DFT results

HSE06@PBE gives ordered In0.25Al0.75N (P3m1) a calculated minimum direct energy gap of 2.571 eV.

HSE gives a two-dimensional crystal of GeSb2Se4 (R3m) (1-layer-thick film) a calculated minimum direct energy gap of 0.634 eV.